DFT-HSE06 run on AgAl2Ru2Ti [Cmmm], in the unit cell of TiRu2RhAl2 finished: computed band gap = 0.00 eV
DFT-HSE06 run on AuInSb [P4/nmm] finished: computed band gap = 0.00 eV
vdW-DF3-opt2 run on lead selenide (PbSe) [P63/mmc] finished: computed band gap = 0.00 eV [experiment: PbSe (halite, Fm-3m): band gap 0.27 eV]
DFT-r2SCAN run on Au3Se4V [P-43m] finished: computed band gap = 0.67 eV